Calculated properties

r²SCAN+D3(BJ) run on Mo3ReS7Te (Pm), neutral S vacancy (site 1 of 7), 24-atom cell finished: density of states within about 0.4 eV of the Fermi level = 0.143 states/eV per atom, net spin moment of the cell = 0.002 μB, largest spin moment on one atom = 0.103 μB
DFT-HSE06 run on NiAuZn6 (P4/mmm), neutral Zn vacancy (next to 4 Ni and 8 Zn), 32-atom cell finished: density of states within about 0.4 eV of the Fermi level = 0.234 states/eV per atom
DFT-PBEsol run on Mg3Y2Si3N8 (Pm), neutral missing silicon atom (site 2 of 2), 32-atom host supercell finished: net spin moment of the cell = 2 μB, largest spin moment on one atom = 0.478 μB
MS-PBEl run on La2BiTe (lanthanum bismuth telluride) (R-3m) finished: density of states within about 0.4 eV of the Fermi level = 0.467 states/eV per atom